DFT results

bixbyite indium oxide (Ia3̄), interstitial oxygen (Oᵢ), charge +1, spin 1/2, about C1 symmetry, nucleus: In with 6 O at 2.16 to 2.23 Å, 4.69 Å from the atom with the most spin | PBEsol on HSE06 geometries | ¹¹⁵In nuclear quadrupole coupling constant: 143 MHz | spin-up minus spin-down electron count in the atom's Voronoi cell: 0.001 electrons